Computed values

Calculations on orthorhombic ordered W0.5Mo0.5Ge0.5Si1.5 in Amm2 with PET-MAD-S 1.6 (machine-learned potential) yield a volume of 13.7 A^3/atom. With PET-OMat-S (machine-learned potential), we obtain for monoclinic Co2Al3 in C2/m a volume of 13.4 A^3/atom. With MACE-MPA-0 (machine-learned potential), we obtain for tetragonal ordered Sr0.5Ca0.5Au2O4 in I-4 a volume of 14.1 A^3/atom. With PET-OMAD-S (machine-learned potential), we obtain for CuIn2 in C2/m a volume of 20.0 A^3/atom. Calculations on orthorhombic ordered CsYCdTe2.5Se0.5 in Amm2 with GGA-PBE yield a volume of 37.8 A^3/atom. With GGA-PBEsol, we obtain for orthorhombic Mg3NiC4 in Immm a volume of 10.5 A^3/atom. Calculations on cubic Si4GeC3 in P-43m with PET-MAD-S 1.6 (machine-learned potential) yield a volume of 12.5 A^3/atom. With SevenNet-l3i5 (machine-learned potential), we obtain for monoclinic Ta2Nb4HgSn in Pm a volume of 18.9 A^3/atom.